(010)-oriented YSc<sub>4</sub>N<sub>5</sub> surface in #71, slab thickness = 4.6 Å by revTPSS -> CBM depth below vacuum 2.63 eV
LaIn3, (111) film, about 8 Å thick, with Pb for the outermost In by DFT (PBEsol) (remark: doubtful) -> minimum distance d<sub>min</sub> from a substitution site to any atom in the rest of the slab 3.329 angstrom
CdZnCl<sub>4</sub> in #12 by PET-OMAD-S+D3(BJ) (machine-learned potential) -> bulk modulus 28 GPa
GeSiP<sub>2</sub> in #8 by PBE+D3(BJ) -> theoretical smallest direct gap 0.366 eV